First-principles data

Compound & Functional & Remark & Calculated insulator band gap [eV] \\
\hline
Al0.6Nb0.4O1.9 on top of GaN & dielectric-dependent PBE0 & a learned potential made the glass & 6.29 \\
Al0.8Ga0.2O1.5 on top of 4H-SiC & dielectric-dependent PBE0 & a learned potential made the glass & 6.60 \\
Si0.6La0.4O1.8 on top of GaN & dielectric-dependent PBE0 & a learned potential made the glass & 7.35 \\
amorphous Nb0.6Dy0.4O2.1 on 4H-SiC & dielectric-dependent PBE0 & a learned potential made the glass; 4f levels left out & 5.21 \\
AlN on top of GaN & dielectric-dependent PBE0 & a learned potential made the glass & 3.64 \\
amorphous B0.7Y0.3O1.5 on GaN & dielectric-dependent PBE0 & a learned potential made the glass & 8.10 \\
Ga0.8Si0.2O1.6 on top of GaN & dielectric-dependent PBE0 & a learned potential made the glass & 5.64 \\
Y0.5Zr0.5O1.5N0.17 on top of 4H-SiC & dielectric-dependent PBE0 & a learned potential made the glass & 4.93 \\
amorphous Sc0.9Ca0.1O1.45 on 4H-SiC & dielectric-dependent PBE0 & a learned potential made the glass & 6.07 \\
Zr0.9Be0.1O1.9 on top of 4H-SiC & dielectric-dependent PBE0 & a learned potential made the glass & 5.61 \\
Al0.5Zn0.5O0.76N0.33 on top of GaN & dielectric-dependent PBE0 & a learned potential made the glass & 3.90 \\
AlLaO3 on top of GaN & dielectric-dependent PBE0 & a learned potential made the glass & 6.15 \\